Simulation summary

formula	symmetry	case	method	remark	result
4H-carborundum	P6_3mc, #186	Ga dopant on a Si site complexed with interstitial F (Ga_{Si}–F_{i}), 4H polytype, charge -1, spin 1/2, on the hexagonal site of Si, about C1 symmetry, nucleus: Si with 1 F at 1.79 Å and 4 C at 1.89 to 1.94 Å, 1.89 Å from the atom with the most spin	HSE	this charge is never the stable one	net spin on the atom (in its Voronoi cell) -0.007 electrons; net s spin on the atom (in its PAW sphere) -0.003 electrons; net p spin on the atom (in its PAW sphere) -0.007 electrons; net d spin on the atom (in its PAW sphere) 0.001 electrons
cubic Y2O3	Ia-3	vacancy of Y next to interstitial H, charge -1, spin 1/2, on the Y site with 6 O at a mean 2.28 Å, about C1 symmetry, nucleus: Y with 6 O at 2.12 to 2.39 Å, 2.39 Å from the atom with the most spin	DD-PBE0 on HSE06 geometries	this charge is never the stable one	net spin on the atom (in its Voronoi cell) -0.006 electrons
hafnium(IV) oxide	Pca2_1, #29	Sc dopant on a Hf site complexed with a Ta dopant on a Hf site (Sc_{Hf}–Ta_{Hf}), charge -1, spin 1/2, about C1 symmetry, nucleus: Hf with 7 O at 2.04 to 2.23 Å, 3.45 Å from the atom with the most spin	HSE	the electron may be partly the host's own	net spin on the atom (in its Voronoi cell) 0.005 electrons; net d spin on the atom (in its PAW sphere) 0.005 electrons
diamond cubic elemental silicon	-	Au substitutional complexed with interstitial Li (Au_{Si}–Li_{i}), charge -1, spin 1/2, about C1 symmetry, nucleus: Au with 4 Si at 2.35 to 2.44 Å and 1 Li at 2.44 Å, part of the defect, 2.44 Å from the atom with the most spin	PBEsol on HSE06 geometries	-	net spin on the atom (in its Voronoi cell) 0.153 electrons
A-type lanthanum sesquioxide	-	Cr dopant on a La site (Cr_{La}), charge +1, spin 1, about C3v symmetry, nucleus: La with 7 O at 2.33 to 2.69 Å, 3.38 Å from the atom with the most spin, mean of 3 alike	r²SCAN on HSE06 geometries	-	net spin on the atom (in its Voronoi cell) 0.004 electrons
monoclinic ZrO2	P21/c	Nb on Zr's site next to a vacancy of O, charge +2, spin 1/2, on the O site with 3 Zr at a mean 2.09 Å, about C1 symmetry, nucleus: Nb with 6 O at 1.93 to 2.24 Å, part of the defect and with the most spin	DD-PBE0 on HSE06 geometries	-	net spin on the atom (in its Voronoi cell) 0.680 electrons
zircon-type hafnium(IV) silicate	-	Mn dopant on a Hf site (Mn_{Hf}), charge -1, spin 2, about C2v symmetry, nucleus: Hf with 8 O at 2.01 to 2.28 Å, 3.64 Å from the atom with the most spin, mean of 2 alike	HSE	-	net spin on the atom (in its Voronoi cell) 0.003 electrons; net d spin on the atom (in its PAW sphere) 0.003 electrons
ordered Hf0.5Zr0.5O2	Pc, #7	La dopant on a Zr site complexed with interstitial H (La_{Zr}–H_{i}), polar orthorhombic phase, Hf and Zr in alternate (001) planes, charge -1, spin 1/2, about C1 symmetry, nucleus: Zr with 7 O at 2.08 to 2.21 Å, 3.29 Å from the atom with the most spin	r²SCAN on HSE06 geometries	this charge is never the stable one	net spin on the atom (in its Voronoi cell) 0.130 electrons
wurtzite GaN	P63mc	Fe on Ga's site next to S on N's site, charge +1, spin 5/2, about C3v symmetry, nucleus: Ga with 4 N at 1.93 to 1.96 Å, 2.92 Å from the atom with the most spin, mean of 3 alike	PBEsol on HSE06 geometries	-	net spin on the atom (in its Voronoi cell) 0.013 electrons
β-Ga2O3	C2/m	Fe on Ga's site next to Hf on Ga's site, charge +1, spin 5/2, on the Ga site with 6 O at a mean 2.00 Å and the Ga site with 6 O at a mean 2.00 Å, about C1 symmetry, nucleus: Fe with 6 O at 1.92 to 2.18 Å, part of the defect and with the most spin	PBEsol on HSE06 geometries	-	net spin on the atom (in its Voronoi cell) 4.048 electrons
wurtzite aluminium nitride	P6_3mc, #186	Ca dopant on an Al site complexed with a Si dopant on an Al site (Ca_{Al}–Si_{Al}), charge +1, spin 1/2, about C1 symmetry, nucleus: Si with 4 N at 1.72 to 1.79 Å, part of the defect, 5.26 Å from the atom with the most spin	HSE	-	net spin on the atom (in its Voronoi cell) 0.000 electrons
rutile SnO2	P42/mnm	Sb on Sn's site next to a vacancy of Sn, charge -2, spin 1/2, about C1 symmetry, nucleus: Sn with 6 O at 2.02 to 2.08 Å, 2.06 Å from the atom with the most spin	DD-PBE0 on HSE06 geometries	not fully relaxed	net spin on the atom (in its Voronoi cell) -0.007 electrons